DFT results

[DFT (PBE)] rhombohedral Bi [R-3m], (11-20) surface, 9.2 Å film: surface energy per unit area = 0.31 J/m2 [experiment: Bi (phase not stated): mean surface energy = 0.55 J/m² (523 K)]
[DFT (PBEsol)] NiAl [R-3m], (10-10) slab, film thickness 6.2 Å: surface energy per unit area = 1.61 J/m2
[DFT (LDA)] HfSnO4 [P2_1/c], (001) slab, film thickness 8.0 Å (remark: doubtful: it includes the strain energy of another functional's geometry): surface energy per unit area = 1.81 J/m2
[DFT (PBEsol)] chalcopyrite LiInSe2, (110) slab, film thickness 8.4 Å: surface energy per unit area = 0.43 J/m2
[DFT (PBE)] PtNiSi2 [Pmn2_1], (100) slab, film thickness 3.5 Å: surface energy per unit area = 1.61 J/m2
[DFT (PBE)] ScAu2 [I4/mmm], (100) slab, film thickness 7.0 Å (remark: doubtful: it includes the strain energy of another functional's geometry): surface energy per unit area = 1.75 J/m2
[DFT (PBEsol)] GaAl2PAs2 [P3m1], (11-20) surface, 5.9 Å film: surface energy per unit area = 0.86 J/m2
[DFT (PBE)] ordered Hf0.5Zr0.5O2 [Cmmm], (100) slab, film thickness 6.8 Å: surface energy per unit area = 0.78 J/m2
[DFT (LDA)] ordered Hf0.5Ti0.5N [P4/mmm], (110) slab, film thickness 8.8 Å (remark: doubtful: it includes the strain energy of another functional's geometry): surface energy per unit area = 1.76 J/m2
[DFT (PBEsol)] Ru3Ag [P4/mmm], (110) slab, film thickness 7.6 Å: surface energy per unit area = 2.50 J/m2
[DFT (PBE)] B1 LaSb, (001) slab, film thickness 19.4 Å: surface energy per unit area = 0.49 J/m2
[DFT (PBEsol)] Fe5Co4Ni [P4/mmm], (110) slab, film thickness 4.0 Å: surface energy per unit area = 2.48 J/m2
[PET-OMat-S (machine-learned potential)] MnFe2 [Cmmm], (010) surface, 8.0 Å film: surface energy per unit area = 2.45 J/m2
[PET-OMAD-S (machine-learned potential)] zinc-blende GaN [F-43m], (110) surface, 11.3 Å film: surface energy per unit area = 1.89 J/m2
[vdW-DF-cx] Ta2O5 [Cmmm], (010) slab, film thickness 6.5 Å: surface energy per unit area = 0.96 J/m2
[DFT (PBE)] Si2CGe [Pmn2_1], (100) slab, film thickness 6.7 Å (remark: doubtful: it includes the strain energy of another functional's geometry): surface energy per unit area = 1.09 J/m2